First-principles data

According to DFT-r2SCAN, the (001) surface of TaW2Ge in P4/nmm has an adsorption energy of whole H2O in r2SCAN of -0.11 eV.
At the r²SCAN+rVV10 level, rhombohedral InTa3S6 in No. 155 shows a volume of 22 Å³/atom.
At the the study of adsorption in HSE06+D4 (starting from r²SCAN's structures) level, a (001) slab of orthorhombic diniobium pentoxide in No. 59 (slab: large) shows an adsorption energy of OH by HSE06+D4 of 2.14 eV.
According to DFT-HSE06, orthorhombic Dy4HgS2 in No. 63 (remark: 4f levels left out) has a theoretical band gap of 0.0 eV.
At the DFT-r2SCAN level, orthorhombic FeAlB in No. 63 shows a density of 5.16 g/cm³, a cohesive energy of 5.00 eV/atom and a states at Fermi level of 0.229 per eV per atom.
According to DFT-HSE06, ZnGeF6 in R-3 has a theoretical least direct gap of 7.31 eV and a theoretical band gap with spin-orbit coupling of 7.27 eV.
At the DFT-r2SCAN level, orthorhombic NaBaSr4GeSe5 in No. 38 shows a bulk modulus of 37 GPa.
At the RPBE level, Ti8N5 in P-4m2 (remark: −2.46 eV on another face) shows an adsorption energy of Cl by RPBE of -2.18 eV.
At the DFT-HSE06 level, Zn(OH)F in Pnma shows a net moment of 0.0 μB/atom.
At the DFT-HSE06 level, orthorhombic germanium(II) bromide in No. 62 shows a theoretical least direct gap of 1.94 eV.
At the r²SCAN+rVV10 level, a (101) slab of tetragonal ThGeS4 in No. 88 shows a surface energy of 0.5 J/m2.
According to DFT-r2SCAN, VNi14Si in Pmmm has an energy of formation of -0.1 eV/atom.